Calculated properties

a-InGaZnO (In:Ga:Zn = 1:3:2), O atom (bonded to 2 In, 1 Ga and 1 Zn; 2.96 Å from the defect) at interstitial H (charge -1; as H on metal; nearest metals Zn at 1.7 Å, Zn at 1.7 Å, Zn at 2.4 Å, Zn at 3.1 Å and In at 3.1 Å); LAK on r2SCAN geometries (remark: such values missed their lab check; a learned potential made the glass; usually not the lowest form at this charge); electric quadrupole coupling constant C_Q of the O-17 nucleus: -1.99 MHz
a-InGaZnO (In:Ga:Zn = 1:3:6), O atom (bonded to 1 In, 1 Ga and 2 Zn; 3.07 Å from the defect) at interstitial H (charge -1; as H on metal; nearest metals Ga at 1.6 Å, Ga at 2.3 Å, Zn at 2.6 Å, Zn at 3.1 Å and Zn at 3.3 Å); HSE06 on r2SCAN geometries (remark: such values missed their lab check; a learned potential made the glass; usually not the lowest form at this charge; the sign means little, as η is near 1); electric quadrupole coupling constant C_Q of the O-17 nucleus: -2.77 MHz
a-InGaZnO (In:Ga:Zn = 2:1:1), O atom (bonded to 3 In and 1 Ga; to 2 In, 1 Ga and 1 Zn without the defect; 2.55 Å from the defect) at an O vacancy holding two H (charge 0; as two H on metals; the missing O was bonded to 3 In and 1 Zn; nearest metals In at 2.0 Å, In at 2.2 Å, In at 2.3 Å, Zn at 3.1 Å and Ga at 3.6 Å); r2SCAN (remark: such values missed their lab check; a learned potential made the glass); electric quadrupole coupling constant C_Q of the O-17 nucleus: 2.38 MHz; EFG asymmetry parameter η: 0.76
am-InGaZnO$_4$, O atom (bonded to 1 In, 1 Ga and 2 Zn; 3.44 Å from the defect) at an O vacancy (charge 0; the missing O was bonded to 3 In; nearest metals In at 1.7 Å, In at 1.8 Å, In at 2.1 Å, Zn at 3.1 Å and In at 3.2 Å); LAK on r2SCAN geometries (remark: such values missed their lab check; a learned potential made the glass); electric quadrupole coupling constant C_Q of the O-17 nucleus: 2.60 MHz